{"formula": "Mn at the Σ11 (332)[1-10] symmetric tilt grain boundary in fcc Cu", "case": "0.83 solute atoms per nm²", "xc": "RPBE", "remark": "the same calculation in r2SCAN missed its lab check", "segregation energy at the most stable site, relative to the most stable site in bulk Cu (negative = bound) [eV]": -0.15}